Calculated properties

Y in place of Hf paired with a vacancy of O at the 180° domain wall on (100) in polar orthorhombic (Pca21) HfO2 (with the tetragonal pattern kept and the polar layers in register, charge +1, defect at (0, 0, 0) and (0.25, -0.25, -0.25) of the non-polar parent's cell, 3-fold O site, one defect per 51 Å² of wall, wall moving with oxygen staying in its cation tetrahedron) was studied in r²SCAN on r²SCAN+rVV10 geometries (remark: not checked against measurements; depends on the cell's width), where its domain-wall motion barrier without the defect, for the same wall area equals 0.321 eV. (Sc_Al, O_N) defect pair at the 180° domain wall parallel to (21-30) in hexagonal wurtzite AlN (IDB* structure, kink-kink separation 2.5 cells, kink-mediated wall motion using the existing kinks, charge q = +1, defect at (0.333, 0.667, 0) + (0.333, 0.667, 0.5) in nonpolar-parent fractional coordinates, areal density 1/(82 Å²) on the wall) was studied in PBEsol on r²SCAN+rVV10 geometries (remark: not checked against measurements), where its domain-wall motion barrier without the defect, for the same wall area equals 0.940 eV. Within HSE06 on r²SCAN+rVV10 geometries, substitutional C on the N site at the 180° domain wall lying in the (10-10) plane of wurtzite AlN (IDB* (zigzag), biaxial (0001) strain of +4%, defect charge state -1, areal density on the wall 1/(94 Å²), wall motion with no bowing or kinks allowed) (remark: not checked against measurements) is found to have a domain-wall motion barrier without the defect, for the same wall area of 1.975 eV. Within LDA on r²SCAN+rVV10 geometries, N impurity replacing O at the 180° DW on (010) in the polar o-phase (Pca2_1) of HfO2 (with the tetragonal pattern reversed and the polar layers in register, which is locally Pbca, charge -1, defect at (0.25, 0.25, 0.25) of the non-polar parent's cell, 4-fold O site, one defect per 53 Å² of wall, wall moving with oxygen staying in its cation tetrahedron) (remark: not checked against measurements) is found to have a domain-wall motion barrier without the defect, for the same wall area of 1.975 eV. Within LDA on r²SCAN+rVV10 geometries, an interstitial O at the 180° domain wall on (010) in polar orthorhombic (Pca21) Hf0.5Zr0.5O2 (for a defect in the -2 charge state at (0.5, 0, 1) of the nonpolar parent cell, one per 53 Å² of wall, cation layers alternating along c, tetragonal distortion inverted, polar layers in registry, Pbca-like wall advancing as O moves through the cation plane) (remark: not checked against measurements) is found to have a domain-wall motion barrier without the defect, for the same wall area of 0.766 eV. Within HSE06 on r²SCAN+rVV10 geometries, a vacancy on the O sublattice at the 180° ferroelectric domain wall on (010) in polar orthorhombic (Pca2₁) ZrO2 (tetragonal order reversed and polar layers in registry across the DW (local Pbca structure), defect charge +2, site (0.25, 0.75, 0.25) of the nonpolar reference cell, O site coordination 3, 1 defect/54 Å² of DW, DW propagation by O displacement across the cation plane) (remark: not checked against measurements) is found to have a domain-wall motion barrier without the defect, for the same wall area of 0.768 eV. Within r²SCAN+rVV10, substitutional Zr on the Al site at the 180° domain wall lying in the (21-30) plane of wurtzite AlN (array of kinks spaced 2.5 cells apart on an IDB*, wall moves as the kinks move, defect of charge +1, wall area 82 Å²/defect) (remark: not checked against measurements) is found to have a domain-wall motion barrier without the defect, for the same wall area of 1.025 eV. Within LDA on r²SCAN+rVV10 geometries, N_O at the 180° domain wall parallel to (100) in the tetragonal phase of PbTiO3 (film lattice parameters a and b pinned to SrTiO3, defect charge -1, on site (0.5, 0.5, 0) of the non-polar prototype cell, one defect in every 65 Å² of wall plane, wall held planar throughout its motion) (remark: not checked against measurements; may not be converged with the cell's length) is found to have a domain-wall motion barrier without the defect, for the same wall area of 0.360 eV.